{"compound": "low-density a-InGaZnO4 (ρ = 4.75 g/cm³)", "system": "Zn atom (neighbours O at 1.92, 1.97 and 2.01 Å; nearest metal In at 2.77 Å; 5.1 Å from the defect) at an O vacancy (charge +1; the missing O was bonded to 2 In, 1 Ga and 1 Zn; nearest metals Ga at 1.9 Å, Zn at 2.4 Å, In at 2.7 Å, In at 2.8 Å and Zn at 3.4 Å)", "method": "HSE06 on r2SCAN geometries", "remark": "a learned potential made the glass; this form is never the stable one in HSE06", "spin-up minus spin-down s-electron count in the atomic PAW sphere [electrons]": 0.057, "p-projected spin density integrated over the atomic PAW sphere [electrons]": 0.056, "l = 2 spin population in the atom's PAW augmentation sphere [electrons]": 0.008}